r²SCAN gives the Mo-Pd-Zn compound MoPd5Zn4 (P4/mmm, No. 123) (remark: metallic, and in good metals electrons carry most of the heat) a ratio of bulk to shear moduli (K/G) of 2.36, a speed of longitudinal sound waves of 5.12 km/s, a transverse elastic wave velocity v_t of 2.67 km/s, a mean sound speed of 2.98 km/s, a characteristic Debye temperature Θ of 367 K and a minimum phonon thermal conductivity of 1.0 W/m·K.